Simulation summary

According to DFT-r2SCAN, Zr8W [I4/mmm] has a lowest zone-centre optic mode frequency (negative when imaginary) of -58.07 cm⁻¹. According to PET-OMat-S (machine-learned potential), Ca3Cd2As4 [C2/m] has a lowest zone-centre optic mode frequency (negative when imaginary) of 48.38 cm⁻¹. According to DFT-PBEsol, TaNi2Si2 [I4/mmm] has a lowest zone-centre optic mode frequency (negative when imaginary) of 135.7 cm⁻¹. At the SevenNet-l3i5 (machine-learned potential) level, CrCu4 [I4/m] shows a lowest zone-centre optic mode frequency (negative when imaginary) of 131.0 cm⁻¹. According to MACE-MPA-0 (machine-learned potential), Zr3Ta3In2 [I4mm] has a lowest zone-centre optic mode frequency (negative when imaginary) of 74.77 cm⁻¹. At the PET-MAD-S 1.6 (machine-learned potential) level, La2GaTe [P4/mmm] shows a lowest zone-centre optic mode frequency (negative when imaginary) of 41.79 cm⁻¹. According to PET-MAD-S 1.6 (machine-learned potential), Ba3Li3CdAu4 [Cm] has a lowest zone-centre optic mode frequency (negative when imaginary) of 29.79 cm⁻¹. According to PET-OMat-S (machine-learned potential), SmCoGa [P4/nmm] has a lowest zone-centre optic mode frequency (negative when imaginary) of 76.28 cm⁻¹. At the DFT-PBEsol level, Ca2Co3Au [R-3m] shows a lowest zone-centre optic mode frequency (negative when imaginary) of 117.5 cm⁻¹. According to MACE-MPA-0 (machine-learned potential), Li2SiSe2S [Cmc2_1] has a lowest zone-centre optic mode frequency (negative when imaginary) of 58.17 cm⁻¹. According to DFT-PBEsol, Ca2LaPt2PdGe3 [Amm2] has a lowest zone-centre optic mode frequency (negative when imaginary) of 63.77 cm⁻¹. At the DFT-PBEsol level, V7Ru [I4/mmm] shows a lowest zone-centre optic mode frequency (negative when imaginary) of 160.3 cm⁻¹. At the PET-MAD-S 1.6 (machine-learned potential) level, Nb8V [I4/mmm] shows a lowest zone-centre optic mode frequency (negative when imaginary) of 91.65 cm⁻¹. At the DFT (LDA) level, CaCu2Al [R-3m] shows a lowest zone-centre optic mode frequency (negative when imaginary) of 119.9 cm⁻¹. According to PET-OMat-S (machine-learned potential), Zn2HgTe3 [P1] has a lowest zone-centre optic mode frequency (negative when imaginary) of 20.40 cm⁻¹. According to PET-OMat-S (machine-learned potential), HfNbGaC [P-6m2] has a lowest zone-centre optic mode frequency (negative when imaginary) of 62.24 cm⁻¹.